compound	method	remark	barrier height from the separately adsorbed reactants [eV]
CHCCHCCCHCHO* + O* -> CHCCHCCCHCO* + OH* on Ru (101̄1)	rev-vdW-DF2	this method missed its lab check; a lower path, on which other bonds change too, may exist; the barrier may be far too high, as the path may not begin at the reactant's lowest pose	1.71